Computed values

Formula & Space group & System & Method & Remark & Result \\
\hline
monoclinic HfO2 & P21/c & C on O's site next to C on O's site, in its lowest form at each charge & DD-r2SCAN & not checked against measurements & algebraically smallest eigenvalue of P$_{ij}$, the elastic dipole tensor, in the +2 charge state with E$_F$ at the valence-band edge (positive if the crystal expands) 1.6 eV; second-largest principal value of the elastic dipole tensor P$_{ij}$ at q = +2 with the Fermi level at the valence band edge (positive sign for expansion) 2.3 eV; P$_{max}$(q = +2, E$_F$ = E$_{VBM}$), largest eigenvalue of the elastic dipole tensor (positive = expansion) 10.2 eV \\
4H-silicon carbide & - & substitutional Os impurity at the Si site (Os$_\text{Si}$), lowest-energy configuration for each charge state & r2SCAN meta-GGA & not checked against measurements & algebraically smallest eigenvalue of P$_{ij}$, the elastic dipole tensor, in the 0 charge state (positive if the crystal expands) 8.6 eV; middle principal value of the elastic dipole tensor P$_{ij}$ at q = 0 (positive = expands the crystal) 8.6 eV; P$_1$ in the 0 charge state (elastic dipole principal values ordered P$_1$ ≥ P$_2$ ≥ P$_3$, positive for dilatation of the crystal) 9.0 eV \\